Computed values

## CuNiO$_{2}$ [P3$_{1}$21, no. 152]
r2SCAN meta-GGA results
magnetic moment per atom: 0.25 Bohr magnetons per atom

## ZrTi$_{3}$Be$_{2}$B$_{2}$ [Pmm2, no. 25]
r2SCAN meta-GGA results
E$_{f}$: -0.42 eV/atom

## EuRhIn$_{2}$ [Cmcm, no. 63]
r2SCAN meta-GGA results
bulk modulus B: 71 GPa

## ZrNbZn6 [Fm-3m]
r2SCAN meta-GGA results
theoretical E$_{gap}$: 0.00 eV

## BeHBO$_{3}$ [P2$_{1}$, no. 4]
DFT (PBE) results
magnetic moment per atom: 0.00 Bohr magnetons per atom

## Na$_{2}$BeB$_{2}$O$_{5}$ [C2/c, no. 15]
DFT (PBEsol) results
magnetic moment per atom: 0.00 Bohr magnetons per atom

## Co$_{2}$TeO$_{6}$ [C2/m, no. 12]
r2SCAN+U+rVV10 results
magnetic moment per atom: 0.00 Bohr magnetons per atom

## Na$_{5}$LaP$_{8}$O$_{24}$ [P422, no. 89]
r2SCAN meta-GGA results
magnetic moment per atom: 0.00 Bohr magnetons per atom

## AgCu$_{3}$Ge$_{4}$O$_{12}$ [P2/m, no. 10]
r2SCAN meta-GGA results
mean atomic volume: 12.6 A^3/atom

## FeV$_{2}$SbO$_{8}$ [Cmmm, no. 65]
r2SCANh results
band gap calculated with the r2SCANh hybrid functional: 1.81 eV
offset of the lowest direct bandgap above the fundamental bandgap with the r2SCANh hybrid functional: 0.11 eV

## barium diamide [C2/m, no. 12], gap: G0W0, wavelength: 589, thickness: 500
r2SCAN with independent particles and G0W0's gap, at 589 nm results
n at 589 nm (for ħω < direct E$_{g}$): 1.65
Δn at 589 nm (for hν < direct E$_{g}$): 0.094

## CaCoF$_{5}$ [C2/c, no. 15]
r2SCAN+U results
maximum local magnetic moment: 3.11 μ_B
magnetic polarization J: 0.00 T
E(lowest non-FM order) − E(FM): -30 meV per magnetic atom

## K$_{2}$VBr$_{4}$F$_{2}$ [I4/mmm, no. 139]
r2SCAN+U results
theoretical E$_{g}$ (direct): 1.46 eV

## CsYCd2Te4 [P3m1]
r2SCAN meta-GGA results
ρ$_{calc}$: 5.27 g/cc
energy relative to competing phases: 29 meV atom⁻¹
energy of cohesion: 3.11 eV/atom

## Sr$_{3}$CoO$_{5}$ [P$\bar{3}$, no. 147]
r2SCAN meta-GGA results
ρ$_{calc}$: 4.77 g/cc
energy of cohesion: 5.15 eV/atom

## CsLa$_{2}$Br$_{4}$Cl [C2/m, no. 12]
HSE06+D3 results
mean atomic volume: 31.0 A^3/atom

## osmium diselenide [Pnnm, no. 58]
HSE06+D3 results
theoretical E$_{g}$ (direct): 1.47 eV
ρ$_{calc}$: 10.96 g/cc

## dicesium sulfide [P4/nmm, no. 129]
r2SCAN+rVV10 results
ρ$_{calc}$: 4.10 g/cc
energy relative to competing phases: 43 meV atom⁻¹
energy of cohesion: 2.78 eV/atom
experiment: Cs2S (Pnma): density 4.19 g/cm³ (direct density measurement), cohesive energy 191 kcal/mol, or 2.76 eV per atom (298 K)

## MnCoRhGa [F$\bar{4}$3m, no. 216]
r2SCAN meta-GGA results
ρ$_{calc}$: 9.25 g/cc
energy of cohesion: 4.50 eV/atom
DOS at E$_{F}$: 0.26 per eV per atom

## Ba2AuP [Fm-3m]
r2SCAN meta-GGA results
theoretical E$_{gap}$: 0.89 eV

## RaCu$_{2}$SnTe$_{4}$ [I222, no. 23]
r2SCAN with spin-orbit coupling results
α$_{R}$ (CBM, r2SCAN): 0.66 eV Å
proportion of conduction band edge spin polarization along one axis, r2SCAN meta-GGA: 97 %
overall uniaxial spin fraction at the conduction band minimum in r²SCAN: 96 %
valence-band-edge valley splitting calculated with r²SCAN: 0.000 meV

## LiSrSb [Pnma, no. 62]
r2SCANh results
theoretical E$_{g}$ (direct): 1.44 eV
ρ$_{calc}$: 4.36 g/cc
energy relative to competing phases: -80 meV atom⁻¹

## B2 KCl [Pm-3m]
r2SCAN meta-GGA results
ρ$_{calc}$: 2.31 g/cc
energy of cohesion: 3.26 eV/atom
experiment: KCl (Fm-3m): density 1.984 g/cm³ (single crystal, 293 K), cohesive energy 155 kcal/mol

## SrMgS$_{2}$ [P6$_{3}$mc, no. 186]
HSE06 hybrid DFT results
theoretical E$_{gap}$: 3.51 eV

## V$_{2}$Be$_{3}$As [P6$_{3}$/mmc, no. 194]
r2SCAN meta-GGA results
shear modulus: 141 GPa
Young's modulus E: 332 GPa

## SrFeGe [P21/m]
r2SCAN meta-GGA results
mean atomic volume: 25.1 A^3/atom

## LaAgAl [Pnma, no. 62]
r2SCAN meta-GGA results
mean atomic volume: 23.8 A^3/atom

## LiBO2 [I-42d]
DD-RSH-CAM results
theoretical excess of the smallest direct bandgap over the fundamental bandgap at the DD-RSH-CAM level: 0.05 eV

## Pb$_{2}$Ru$_{2}$O$_{7}$ [P2/c, no. 13]
r2SCAN meta-GGA results
maximum local magnetic moment: 1.32 μ_B
magnetic polarization J: 0.00 T
E(lowest non-FM order) − E(FM): -222 meV per magnetic atom

## Se$_{3}$Br$_{2}$ [C2/m, no. 12]
r2SCAN+D4 results
ρ$_{calc}$: 3.76 g/cc
energy relative to competing phases: 108 meV atom⁻¹

## manganous ferrite [P2/m, no. 10]
r2SCAN+U results
maximum local magnetic moment: 4.14 μ_B
magnetic polarization J: 0.75 T
E(lowest non-FM order) − E(FM): -102 meV per magnetic atom
experiment: MnFe2O4 (spinel, Fd-3m): ordered moment 4.6 μB (powder, for Mn, 4.2 K, mean over tetrahedral A site, about 81% Mn, rest Fe, neutron diffraction), saturation magnetisation 0.503 T (298 K)

## CsCuF$_{3}$ [C2/c, no. 15]
r2SCAN meta-GGA results
remark: the magnetic order is undecided
maximum local magnetic moment: 0.75 μ_B
magnetic polarization J: 0.13 T
E(lowest non-FM order) − E(FM): 0.0 meV per magnetic atom